[PET-OMat-S (machine-learned potential)] cubic Al2RhOs (No. 225), (110)-oriented surface, 16.9 Å thick film: specific surface energy = 2.18 J m-2
[rev-vdW-DF2] triclinic PbC2O4 (lead(II) oxalate) (No. 2), N dopant on a C site (site 1 of 2), 1 out of 8: total magnetic moment per cell = 0.999 μ_B, highest spin moment of any atom = 0.263 μ_B
[PBE] caesium silver antimony chloride double perovskite: electron effective mass m* = 0.36 mₑ
[LDA] elpasolite cesium sodium yttrium fluoride (No. 225), neutral interstitial H atom, relative to the pure elements, supercell of 30 atoms (remark: doubtful: it includes the strain energy of another functional's geometry): energy of formation = 3.33 eV
[PBEsol] rhombohedral TiHfCO (No. 160), Zr dopant on a Ti site, 1 out of 7: length of lattice vector a = 3.147 Å, unit-cell parameter c = 15.53 Å, average distance from the impurity site to the 6 nearest atoms = 2.269 Å, atomic volume change ΔΩ/Ω_0 = 1.735 %
[r2SCAN] trigonal VMoS2Te2 (No. 156), neutral Mo antisite on the vanadium site, 24 atoms/cell (remark: doubtful): density of states within about 0.4 eV of the Fermi energy = 0.255 states/eV per atom, spin polarization ratio near the Fermi energy = -39.88 %
[r2SCAN] K2NiF4 (I4/mmm), Cu substituting for Ni, 1 in 4: theoretical HOMO-LUMO gap = 0.746 eV
[PW91] hexagonal MoN (molybdenum mononitride) (No. 194), O dopant on a N site, 1 out of 16: density of states within about 0.4 eV of the Fermi energy = 0.458 states/eV per atom
[revTPSS] tetragonal RuZrPb2O6 (No. 87): theoretical bandgap = 0.00 eV
[PBEsol] rhombohedral ordered Al1.5Ga0.5O3 (No. 146), Mo dopant on an Al site (site 3 of 3), 1 out of 12 (remark: doubtful): highest spin moment of any atom = 2.411 μ_B
[PBE+D3(BJ)] monoclinic ordered SnS1.5Se0.5 (No. 8), 2D slab, layer number N = 1 (remark: doubtful): conduction band minimum below the vacuum level = 5.15 eV
[revPBE] LaPd2Al2 (P4/nmm): density of states within about 0.2 eV of the Fermi energy = 0.770 states/eV per atom
[PBEsol] MgNiF4 (Cmmm), (100) surface, 9.9 Å film: ionisation energy = 7.25 eV
[PBE] tetragonal ordered InSb0.25As0.5P0.25 (No. 111): volume per atom = 30.2 A^3/atom
[r2SCAN+rVV10] SiO2 (silicon dioxide), (0001)-oriented film, ≈13-Å-thick layer: conduction band minimum below the vacuum level = 4.39 eV
[PBEsol] rhombohedral Au2Ni3 (No. 166), (10-11)-oriented surface, 7.0 Å thick film: specific surface energy = 1.51 J m-2